r2SCAN gives V3Fe (Pm-3n) (non-spin-polarized) a theoretical band gap Eg of 0.0 eV.
r²SCAN with spin-orbit coupling, self-consistent predicts that Mn2NI (R-3m) has a magnetic anisotropy constant K (r²SCAN, self-consistent) of -0.50 MJ/m³ and an E_MCA per magnetic atom (self-consistent r2SCAN+SOC) of -0.106 meV.
r²SCAN+rVV10 predicts that Ge3C8F6 (R3) has a volumetric mass density of 2.78 g/cm^3, a cohesive energy (E_coh) of 5.76 eV/atom and a Fermi-level density of states of 0.001 per eV per atom.
r2SCAN predicts that double perovskite Ba2MnWO6 has a r2SCAN saturation magnetization μ_0M_s of 0.00 T.